Calculated properties

With r²SCAN, we obtain for RbNaNb2O6 in Pm a net moment of 0.00 μB/atom.
With r²SCAN, we obtain for Ba<sub>4</sub>AlSi<sub>3</sub> in Cm a net moment of 0.04 μB/atom.
With r2SCAN+rVV10, we obtain for wurtzite zinc oxide in P6<sub>3</sub>mc a net moment of 0.00 μB/atom. Measurements on ZnO (P63mc) find a saturation moment per atom of 0.0045 μB (298 K, defect-induced, 480 nm sputtered oxygen-tuned film; thicker films diamagnetic, SQUID magnetometry).
Calculations on Na3PO4 in P213 with r²SCAN yield a net moment of 0.00 μB/atom.
Calculations on SbF<sub>3</sub> (antimony trifluoride) in R-3 with r2SCAN+rVV10 yield a net moment of 0.00 μB/atom.
Calculations on ZrIrBe in Pnma with r²SCAN yield a net moment of 0.00 μB/atom.
With r²SCAN, we obtain for Ag<sub>2</sub>HgI<sub>4</sub> (silver tetraiodomercurate) in P2<sub>1</sub>/m a net moment of 0.00 μB/atom.
With r²SCAN, we obtain for YCu3Al2 in Cmmm a net moment of 0.00 μB/atom.
Calculations on KAu<sub>2</sub> Laves phase with LDA yield a net moment of 0.00 μB/atom.
Calculations on Ta2P in Pnnm with r²SCAN yield a net moment of 0.00 μB/atom.
Calculations on Li<sub>2</sub>TlIn in Fm-3m with GGA-PBEsol yield a net moment of 0.00 μB/atom.
With r2SCAN+rVV10, we obtain for BiO(NO<sub>3</sub>) (bismuthyl nitrate) in Cm a net moment of 0.00 μB/atom.
Calculations on KB<sub>5</sub>C in Pm with r²SCAN yield a net moment of 0.00 μB/atom.
Calculations on CaHF (calcium hydride fluoride) in F-43m with r2SCAN+rVV10 yield a net moment of 0.00 μB/atom.
With r2SCAN+D4, we obtain for TeBr<sub>2</sub> (tellurium dibromide) in Cmcm a net moment of 0.00 μB/atom.
With r2SCAN+rVV10, we obtain for Zn<sub>2</sub>AsPSe<sub>6</sub> in R3 a net moment of 0.00 μB/atom.
With GGA-PBEsol, we obtain for OsIr<sub>3</sub>PtBe<sub>3</sub> in P4mm a net moment of 0.00 μB/atom.
Calculations on Li<sub>2</sub>BaMg<sub>2</sub>Ge<sub>2</sub> in R-3m with r²SCAN yield a net moment of 0.00 μB/atom.
Calculations on CdZn3N2Cl2 in Pc with r²SCAN yield a net moment of 0.00 μB/atom.
With r²SCAN, we obtain for Zr<sub>4</sub>C<sub>3</sub>N in Pm-3m a net moment of 0.00 μB/atom.
With r²SCAN, we obtain for CaPtGa in Pnma a net moment of 0.00 μB/atom.
Calculations on Chevrel LiMo<sub>6</sub>S<sub>8</sub> with r²SCAN yield a net moment of 0.00 μB/atom.
Calculations on Rb<sub>2</sub>RhH<sub>7</sub> in Fmm2 with r²SCAN yield a net moment of 0.00 μB/atom.
Calculations on LuCu<sub>4</sub>Ga in F-43m with r²SCAN yield a net moment of 0.00 μB/atom.